Computed values

We ran HSE on Y3SbO7 [Cmcm] and found that its calculated minimum direct band gap is 5.12 eV, its calculated band gap including spin-orbit coupling is 4.86 eV and its calculated Eg^dir (with SOC) is 5.13 eV.
When Ni9Mg2Sr [R-3m] is calculated with r²SCAN, the site-resolved magnetic moment (Sr) is -0.03 Bohr magnetons.
We ran r²SCAN on GaAuYLa [F-43m] and found that its ħω_p is 3.17 eV, its RMS Fermi velocity is 4.28 ×10⁵ m/s and its electrical resistivity times electron MFP is 24.6 ×10⁻¹⁶ Ω m².
When RuFe2I8 [C2/m] is calculated with HSE, the calculated minimum direct band gap is 1.44 eV.